Simulation summary

Within GGA-PBEsol, Au substituting for Zn (Au_Zn) (8-fold site) in Ca₄Zn₃Sn (R-3m) (1 of 12 replaced) is found to have a mean density of states in a window of roughly ±0.4 eV centred on E_F of 0.590 states/eV per atom.

FeCo2Ni2 (I4mm) was studied in r²SCAN+rVV10, where its mean density of states in a window of roughly ±0.4 eV centred on E_F equals 0.848 states/eV per atom, its near-E_F spin polarization equals -66.21 % and its max. atomic spin moment m_s equals 2.917 Bohr magnetons.